Computed values

BaTaSe$_{3}$ [P6$_{3}$/mmc], K$_{Ba}$, 1 in 6 by DFT-r2SCAN → cell parameter a 7.243 Å, c 5.925 Å, average bond length at the dopant site (12 nearest neighbors) 3.636 Å, relative change in volume per atom 0.856 %
Mo$_{12}$RhPb$_{3}$ [Fm$\bar{3}$] by MACE-MPA-0 (machine-learned potential) → aggregate shear-wave velocity V$_{S}$ 2.584 km/s, Debye temperature Θ$_{D}$ from the average sound velocity 338.5 K
MgZn$_{2}$WO$_{6}$ [R3], Al$_{Zn}$ (3-fold site), 1 in 8 by optB86b-vdW → net μ$_{spin}$ per cell 0.999 Bohr magnetons, maximum spin magnetic moment on a single atom 0.259 Bohr magnetons
Ti$_{3}$RuPd$_{4}$ [P4/mmm], (110) face, 4.5 Å film by DFT-r2SCAN → electron work function 4.3 eV
Fe2Co5Si [Pbam], (100) surface, 9.6 Å film by DFT-r2SCAN → calculated bandgap 0.0 eV
CaRh$_{4}$P$_{3}$ [P4/mmm], Pt$_{Rh}$, 1 in 16 by TM (remark: doubtful: it includes the strain energy of another functional's geometry) → energy of substitution 0.7 eV
La3Ag2Zn [P4/mmm], (101) surface, 10.6 Å film by DFT-PBEsol → electron work function 3.1 eV
CuSn$_{2}$S$_{4}$ [I4$_{1}$/amd], Cd$_{Cu}$, 1 in 4 by DFT-r2SCAN → average DOS within approximately ±0.4 eV of the Fermi level 0.406 states/eV per atom
Nb$_{3}$WSi$_{2}$C$_{6}$ [P3m1], Al$_{Si}$ (site 1 of 2), 1 in 6 by DFT-r2SCAN → average DOS within approximately ±0.4 eV of the Fermi level 0.391 states/eV per atom
δ-Pd$_{2}$Al$_{3}$, Ca$_{Pd}$, 1 in 18 by DFT-HSE06 → average DOS within approximately ±0.4 eV of the Fermi level 0.206 states/eV per atom
MgGa [P$\bar{6}$m2], (11$\bar{2}$0) face, 4.7 Å film by DFT-PBEsol → surface energy σ 0.7 J/m²
TiCu$_{5}$ [F$\bar{4}$3m] by DFT (LDA) → formation energy from the elements 0.0 eV atom⁻¹
Mg$_{4}$Y$_{3}$Cu$_{2}$, (001)-oriented film, about 8 Å thick (on the ordered crystal's own axes) by BEEF-vdW → electron work function 3.3 eV
FePtNi [P4mm], neutral Fe$_{Pt}$ (next to 5 Ni and 8 Pt), 24-atom cell, from the pure elements by SevenNet-l3i5 (machine-learned potential) → E$_{form}$ 0.0 eV
ordered Cs$_{0.25}$K$_{0.75}$Au [Im$\bar{3}$m] by MS2 → atomic volume 33 A^3/atom
Pb$_{4}$SnS$_{3}$Se$_{2}$ [Imm2] by DFT-r2SCAN → formation energy from the elements -0.6 eV atom⁻¹
CsCuSe$_{4}$ [P2$_{1}$2$_{1}$2$_{1}$], neutral V$_{Cs}$, 48-atom cell, from the pure elements by DFT-HSE06 (remark: doubtful: it includes the strain energy of another functional's geometry) → E$_{form}$ 3.5 eV
AgCu$_{2}$Al$_{4}$ [R$\bar{3}$m] by PET-OMAD-S (machine-learned potential) → atomic volume 15 A^3/atom
scheelite-type SrWO$_{4}$, (101) face, 9.8 Å film by HLE16 → ionisation energy 7.4 eV
MnFe$_{3}$PtNi$_{3}$ [Imm2], (100) face, 8.9 Å film by DFT-PBEsol → surface energy σ 2.6 J/m²
ordered In$_{0.75}$Ga$_{0.25}$P [I$\bar{4}$2m], (100) face, 5.8 Å film by DFT (LDA) → E$_{vac}$ − E$_{CBM}$ 4.3 eV
MnFe$_{2}$Pd$_{2}$Ni$_{7}$ [P$\bar{4}$m2], Co$_{Pd}$, 1 in 8 by DFT-r2SCAN → average DOS within approximately ±0.4 eV of the Fermi level 0.534 states/eV per atom, spin polarization P close to the Fermi level -47.53 %, net μ$_{spin}$ per cell 65.18 Bohr magnetons, maximum spin magnetic moment on a single atom 3.881 Bohr magnetons
InGa$_{2}$N$_{3}$ [Pmn2$_{1}$], Pb$_{In}$, 1 in 4 by BEEF-vdW → energy of substitution 2.1 eV
CoPtPdCu [P4mm], Ni substituting for Co, 1 in 8 by DFT-r2SCAN → average DOS within approximately ±0.4 eV of the Fermi level 0.689 states/eV per atom, spin polarization P close to the Fermi level -52.63 %, maximum spin magnetic moment on a single atom 2.292 Bohr magnetons